dissociation of adsorbed CH2NH2 into adsorbed CHNH2 and H on the Al/Ni-terminated NiAl(110) surface / RPBE//rev-vdW-DF2 (remark: not checked against measurements) / reaction energy relative to isolated adsorbed species, without coadsorbate interactions 0.39 eV
β-Si3N4(0001) with respective NH2 and NH surface densities of 6.0 and 6.0 nm⁻², reaction N-SiH2I* + NH2 → N-SiH2(NH2)* + I (ligand's substitution by a radical; following N-H* + SiH2I2 → N-SiH2I* + HI; the grafted Si is bonded to one NH of the surface), 1.50 nm² supercell / HSE06-D3(BJ)//r2SCAN+rVV10 with a ωB97M-V cluster correction (remark: not checked against measurements; its electronic state is in doubt) / reaction energy from isolated reactants to adsorbed products (before desorption) -1.44 eV / ΔE for desorption of the volatile product 0.34 eV
gaseous CoCp2 / r2SCAN-D4//ωB97X-D3(BJ) / energy of the quartet relative to the doublet 52.0 kJ/mol
zinc-blende gallium monophosphide, O atom occupying a P lattice site (O_P), net spin moment: 0 μB for charge +1, 1 μB for charge 0 / hybrid DFT (HSE06) (remark: this level is far from its measurements) / (+1/0) defect level above the top of the valence band 1.39 eV / (+1/0) defect level below the bottom of the conduction band 0.87 eV; vs measured: GaP (F-43m): defect level above the valence band = 1.452 eV (for O, deep donor, O0/O+ transition, P site), defect level below the conduction band = 0.89 eV (for O, donor, substitutional on P site)